First-principles data

SrCa2Ti2O7 in Cmc21 by HSE06 → theoretical minimum direct band gap 3.76 eV, crystal density 4.28 g cm⁻³, decomposition energy (negative if stable) 26 meV per atom
monoclinic Ti$_{9}$SnO$_{20}$ in C2/m, No. 12, Ti-site Ta by the study of a defect (r2SCAN, against HSE06's band edges, with one trapped carrier's self-interaction removed) → mid-gap defect formation energy in the most favourable chemical-potential limit -0.96 eV